First-principles data

TaW₆Mo (No. 10), +2% biaxial strain in the (001) plane, other dimensions held by PBE → density of states within about 0.2 eV of the Fermi energy 0.425 states/eV per atom, strain energy E_s 25.03 meV atom⁻¹, mean in-plane stress (negative in compression) 11.82 GPa
infinite-layer CaFeO₂ (No. 123) by r2SCAN → density of states within about 0.2 eV of the Fermi energy 0.312 states/eV per atom, mean magnitude of the group velocity on the Fermi surface 3.537 10⁵ m/s, spin polarization around the Fermi energy -67.32 %, maximum spin magnetic moment on a single atom 3.354 μ_B
Nb₂CS (No. 194), on the lattice of Zr2CS by rSCAN → density of states within about 0.2 eV of the Fermi energy 0.452 states/eV per atom
V₂SeS (No. 12), -2.25% uniaxial strain along [010] by PBEsol → density of states within about 0.2 eV of the Fermi energy 0.988 states/eV per atom, strain energy E_s 3.979 meV atom⁻¹, uniaxial normal stress (compression negative) -3.897 GPa
SnReS₄ (No. 187) by r²SCAN+rVV10 → density of states within about 0.2 eV of the Fermi energy 0.344 states/eV per atom
Pt₄GeSi₃ (No. 160) by PBEsol → density of states within about 0.2 eV of the Fermi energy 0.223 states/eV per atom
Zn6P3As (R-3m) by PBEsol → density of states within about 0.2 eV of the Fermi energy 0.164 states/eV per atom
CdSiSeTe₂ (No. 160) by r²SCAN+rVV10 (remark: doubtful: the k-mesh, or the interpolation on it, may be too coarse) → density of states within about 0.2 eV of the Fermi energy 0.426 states/eV per atom
NiAgCu₂ (No. 11), -2% biaxial strain in the (010) plane by LDA → density of states within about 0.2 eV of the Fermi energy 0.465 states/eV per atom
Ti₄WC₅ (No. 166) by PBEsol → density of states within about 0.2 eV of the Fermi energy 0.246 states/eV per atom
In₄As₃N (No. 215) by r2SCAN (remark: doubtful) → density of states within about 0.2 eV of the Fermi energy 0.052 states/eV per atom
Ti₂VTa₂C₅ (No. 166) by PBE → density of states within about 0.2 eV of the Fermi energy 0.342 states/eV per atom